At the rev-vdW-DF2 level, the band of the twist of CH2 bonded to C and Si (mixed with the rock of CH3 bonded to C; the lower in wavenumber of 2 such; one mode per cell) at the reacting site after the step O-H* + Si(nPr)Cl3 → O-Si(nPr)Cl2* + HCl on hydroxylated m-HfO2(-111) with 2.3 terminal and 2.3 bridging OH groups per nm² (1.3 nm² cell) (remark: such values missed their lab check in r2SCAN+rVV10; the product may have lower forms) shows a wave number (harmonic) of 990 cm^-1.